Computed values

Crystal, Case, Theory, Remark, Zinc-67 quadrupolar coupling C_Q [MHz]
glassy InGaZnO4, "Zn atom (bonded to 4 O; 3.77 Å from the defect) at interstitial H (charge +1; as a hydroxyl; nearest metals Ga at 2.4 Å, In at 2.5 Å, In at 2.7 Å, In at 2.9 Å and In at 3.0 Å)", HSE06 on r2SCAN geometries, "such values missed their lab check; a learned potential made the glass; the sign means little, as η is near 1", -44.7